Computed values

compound  space group  system  method  remark  ionization energy [eV]  measured
trigonal magnesium lead tin selenide (MgPbSnSe3)  No. 156  (11-20) surface plane, 4.1 Å film  mTASK  -  5.19  -
monoclinic ordered In0.5GaAl0.5S3  No. 15  (001) surface plane, 9.3 Å film  r2SCAN+SOC  -  6.75  -
orthorhombic barium neodymium cobalt oxide (BaNd2CoO5)  No. 71  (100) surface plane, 3.7 Å film  DFT (r2SCAN)  -  3.00  -
orthorhombic barium hafnium selenide (BaHfSe3)  No. 63  (001) surface plane, 10.4 Å film  WC  -  4.74  -
trigonal TiHf2SiC4  No. 156  (11-20) surface plane, 5.1 Å film  HISS  -  3.27  -
monoclinic RbBS3  No. 14  (001) surface plane, 8.4 Å film  r2SCAN+D3(BJ)  -  4.87  -
monoclinic ordered In0.6Ga0.4As0.8Sb0.2  No. 8  (010) surface plane, 6.4 Å film  vdW-DF3-opt2  -  5.08  -
monoclinic ordered Sn0.6Ge0.4Se2  No. 12  ultrathin sheet, 2 layers  HSE06+D3(BJ)  -  6.33  -
tetragonal Sr2SbBr  No. 141  (101) surface plane, 5.8 Å film  DFT (PBEsol)  -  3.13  -
monoclinic ordered In1.5Ga0.5NAs  No. 8  (010) surface plane, 5.7 Å film  DFT (PBEsol)  -  5.10  -
chalcopyrite Ga0.5Al0.5As  -  (110) surface plane, 6.0 Å film  hybrid DFT (HSE06)  -  5.64  -
tetragonal ordered Cs0.5Rb0.5BrF  No. 107  (100) surface plane, 4.2 Å film  DFT (r2SCAN)  -  5.20  -
SrCaMgAsSb  Cmc21  (100) surface, 9.0 Å film  DFT (r2SCAN)  -  3.80  -
La2OS2  Cmc21  (010) surface, 7.6 Å film  DFT (r2SCAN)  -  4.95  -
orthorhombic silver tetrathioarsenate (Ag3AsS4)  No. 31  (100) surface plane, 15.5 Å film  BLYP+D3  -  5.27  -
monoclinic europium tin fluoride (EuSnF7)  No. 4  (100) surface plane, 11.8 Å film  hybrid DFT (HSE06)  -  10.77  -
rhombohedral ordered MgSe0.5Te0.5  No. 160  (11-20) surface plane, 15.3 Å film  DFT (PBEsol)  -  5.75  -
monoclinic barium molybdenum oxide (Ba3MoO6)  No. 12  (010) surface plane, 9.1 Å film  hybrid DFT (HSE06)  doubtful: the cells may differ in a second way, such as a distortion that only some of them made, so their differences needn't come from the stated change  5.55  -
tetragonal ordered CdS0.2Se0.8  No. 82  (100) surface plane, 4.8 Å film  hybrid DFT (HSE06)  -  6.54  -
Rb2SrSn2Se4  C2/m  (010) surface, 8.4 Å film  rev-vdW-DF2  -  4.12  -
monoclinic ordered In0.25Ga0.75Se  No. 8  ultrathin sheet, 1 layer  HISS  doubtful  6.70  -
orthorhombic zinc monoxide (ZnO)  No. 62  (001) surface plane, 5.2 Å film  DFT (PBEsol)  -  5.38  ZnO (P63mc): ionisation energy = 7.82 eV (photoemission threshold)
tetragonal ZnNa2SiSe4  No. 82  (100) surface plane, 6.7 Å film  HISS  -  6.54  -
monoclinic AlGa5P4As2  No. 8  (010) surface plane, 17.5 Å film  HISS+SOC  -  5.95  -